DFT results

Compound  Space group  Functional  E_f [eV atom⁻¹]  lab value
MgV2O6 (magnesium metavanadate)  P-1  r²SCAN+U  -2.5  MgV2O6 (C2/m): formation enthalpy -2200.5 kJ/mol (298 K)
LaHfTaO6  Pmc21  r²SCAN  -3.6  -
Hf2ZrO5Se  P2_1/c  r²SCAN+rVV10  -3.4  -
chalcopyrite copper aluminum telluride  -  r²SCAN  -0.4  -